{"formula": "intermetallic CaYCdIn", "sg": "No. 216", "xc": "r2SCAN meta-GGA", "shear modulus G [GPa]": 29, "modulus of elasticity in tension [GPa]": 73}
{"formula": "La2B7C", "sg": "No. 100", "case": "spin-restricted", "xc": "DFT (PBE)", "shear modulus G [GPa]": 165, "modulus of elasticity in tension [GPa]": 380}
{"formula": "intermetallic Cr3Ir", "sg": "No. 223", "xc": "DFT (PBE)", "shear modulus G [GPa]": 106, "modulus of elasticity in tension [GPa]": 274}
{"formula": "potassium beryllium fluoride KBe2F5", "sg": "No. 5", "xc": "r2SCAN+rVV10", "shear modulus G [GPa]": 18, "modulus of elasticity in tension [GPa]": 43}
{"formula": "lanthanum gold gallium germanide LaAu2GaGe", "sg": "No. 107", "xc": "r2SCAN meta-GGA", "shear modulus G [GPa]": 38, "modulus of elasticity in tension [GPa]": 101}
{"formula": "intermetallic VMnBe4", "sg": "No. 164", "xc": "r2SCAN meta-GGA", "shear modulus G [GPa]": 156, "modulus of elasticity in tension [GPa]": 330}
{"formula": "potassium thorium fluoride K2ThF6", "sg": "No. 189", "xc": "r2SCAN meta-GGA", "shear modulus G [GPa]": 22, "modulus of elasticity in tension [GPa]": 57}
{"formula": "EuPd", "sg": "Cmcm", "xc": "r2SCAN meta-GGA", "shear modulus G [GPa]": 22, "modulus of elasticity in tension [GPa]": 59}
{"formula": "Li4B3N3Se2", "sg": "No. 155", "xc": "r2SCAN meta-GGA", "shear modulus G [GPa]": 49, "modulus of elasticity in tension [GPa]": 113}
{"formula": "hafnium vanadium phosphide HfVP", "sg": "No. 62", "xc": "r2SCAN meta-GGA", "shear modulus G [GPa]": 122, "modulus of elasticity in tension [GPa]": 303}
{"formula": "B7C10N3", "sg": "No. 115", "xc": "r2SCAN meta-GGA", "shear modulus G [GPa]": 360.8, "modulus of elasticity in tension [GPa]": 815}
{"formula": "rubidium manganese fluoride RbMnF3", "sg": "No. 194", "xc": "r2SCAN+U", "shear modulus G [GPa]": 23.4, "modulus of elasticity in tension [GPa]": 61.4, "experiment": "RbMnF3 (cubic perovskite, Pm-3m): shear modulus = 34.1 GPa (295 K, Hill average of single-crystal elastic constants, ultrasonic pulse)"}
{"formula": "ordered Rb0.6Na0.4H", "sg": "No. 71", "xc": "r2SCAN meta-GGA", "shear modulus G [GPa]": 10.7, "modulus of elasticity in tension [GPa]": 26}
{"formula": "NdReB2O8", "sg": "No. 2", "xc": "r2SCAN+rVV10", "shear modulus G [GPa]": 24, "modulus of elasticity in tension [GPa]": 60}
{"formula": "Cs2MnF5", "sg": "P4/mmm", "xc": "r2SCAN meta-GGA", "shear modulus G [GPa]": 13, "modulus of elasticity in tension [GPa]": 33}
{"formula": "intermetallic Ni3Zn2Al", "sg": "No. 123", "xc": "r2SCAN meta-GGA", "shear modulus G [GPa]": 53, "modulus of elasticity in tension [GPa]": 143}
{"formula": "Y2NiN2", "sg": "I4/mmm", "xc": "r2SCAN meta-GGA", "shear modulus G [GPa]": 91.2, "modulus of elasticity in tension [GPa]": 228}
{"formula": "calcium beryllium silicide CaBeSi", "sg": "No. 194", "xc": "r2SCAN meta-GGA", "shear modulus G [GPa]": 58, "modulus of elasticity in tension [GPa]": 134}
{"formula": "sodium yttrium copper oxide NaYCu2O4", "sg": "No. 65", "xc": "r2SCAN+rVV10", "shear modulus G [GPa]": 68, "modulus of elasticity in tension [GPa]": 172}
{"formula": "ordered Zr0.5Ti0.5F3", "sg": "No. 225", "xc": "DFT (PBE)", "shear modulus G [GPa]": 26, "modulus of elasticity in tension [GPa]": 71}
{"formula": "intermetallic RbPt2HgTl", "sg": "No. 47", "xc": "r2SCAN meta-GGA", "shear modulus G [GPa]": 23, "modulus of elasticity in tension [GPa]": 61}
{"formula": "intermetallic HfBeBi", "sg": "No. 166", "xc": "r2SCAN meta-GGA", "shear modulus G [GPa]": 16, "modulus of elasticity in tension [GPa]": 41}
{"formula": "rubidium gold bromide RbAuBr4", "sg": "No. 14", "xc": "r2SCAN+rVV10", "shear modulus G [GPa]": 6, "modulus of elasticity in tension [GPa]": 17}
{"formula": "thallium mercury oxide Tl2HgO2", "sg": "No. 20", "xc": "r2SCAN+rVV10", "shear modulus G [GPa]": 10.6, "modulus of elasticity in tension [GPa]": 28.3}